We ran PBE+D3(BJ) on a sheet of GeSe2 (remark: without LO-TO splitting) and found that its top optical phonon is 288 cm-1.
When Al2 Ru1 [#225] is calculated with DFT (PBE) (remark: without LO-TO splitting), the top optical phonon is 317 cm-1.
When Hf2ZrNbO8 [Pmm2] is calculated with SevenNet-0 (machine-learned potential) (remark: without LO-TO splitting), the top optical phonon is 607 cm-1.
When As2 Ti1 W1 [#44] (-1% biaxial strain in the (010) plane) is calculated with DFT (PBEsol) (remark: without LO-TO splitting), the top optical phonon is 348 cm-1.